Computed values

According to linear response in PBEsol, Tc2PdAl2 (space group I4/mmm, #139) has a λe-ph of 0.27. According to DFT-r2SCAN, Zr2CO (space group R-3m, #166) has a density ρ of 6.90 g/cc, an energy relative to competing phases of 26 meV per atom, an E_coh of 7.43 eV/atom and an electronic density of states at the Fermi level N(EF) of 0.26 per eV per atom. At the DFT-PBEsol level, Zr2NH (space group P3m1, #156) shows a ρ(300 K) for 8 nm × 8 nm wire of 40.9 μΩ cm. According to r2SCAN+rVV10, BaAs (space group Fm-3m, #225) has a formation enthalpy of -0.9 eV/atom.